Simulation summary

| compound | symmetry | case | functional | result |
|---|---|---|---|---|
| NbW | Cmmm | - | OFR2 | density of electronic states g(E) within roughly 0.2 eV on either side of the Fermi level 0.646 states/eV per atom; ⟨v_F⟩ 7.265 10⁵ m/s; Drude ħω_p (rms average over x, y and z) 8.041 eV; ρ_0λ averaged over transport directions 6.744 10⁻¹⁶ Ω m² |
| Ti2HfTe6 | P-31m, No. 162 | biaxially strained by -3% in the (0001) plane | DFT (LDA) | density of electronic states g(E) within roughly 0.2 eV on either side of the Fermi level 0.511 states/eV per atom |
| Au2RhY | P4/mmm, No. 123 | - | TM | density of electronic states g(E) within roughly 0.2 eV on either side of the Fermi level 0.144 states/eV per atom |
| WTa2SiC4 | P3m1, No. 156 | biaxially strained by +0.8% in the (0001) plane | DFT (LDA) | density of electronic states g(E) within roughly 0.2 eV on either side of the Fermi level 0.497 states/eV per atom; total energy per atom referenced to zero strain 1.574 meV/atom; mean in-plane stress (negative in compression) 2.445 GPa |
| L12 AgPt3 | - | under uniaxial strain of +2% in the [110] direction | DFT-r2SCAN | density of electronic states g(E) within roughly 0.2 eV on either side of the Fermi level 0.882 states/eV per atom; ⟨v_F⟩ 4.307 10⁵ m/s; total energy per atom referenced to zero strain 3.059 meV/atom; applied uniaxial stress (σ > 0 for tension) 2.784 GPa |
| In4CuP4Se | R3m, No. 160 | - | WC | density of electronic states g(E) within roughly 0.2 eV on either side of the Fermi level 0.337 states/eV per atom |
| RuMoV2 | P4/mmm, No. 123 | - | MS-B86bl | density of electronic states g(E) within roughly 0.2 eV on either side of the Fermi level 0.459 states/eV per atom; ⟨v_F⟩ 4.681 10⁵ m/s |
| CuTiGeSi | P4/nmm, No. 129 | - | DFT-PBEsol | density of electronic states g(E) within roughly 0.2 eV on either side of the Fermi level 0.500 states/eV per atom; Voigt–Reuss–Hill shear modulus 89.01 GPa; Young's modulus (Voigt–Reuss–Hill average) 219.3 GPa; stiffness matrix element C11 233.6 GPa; stiffness matrix element C12 102.0 GPa; stiffness matrix element C13 86.99 GPa |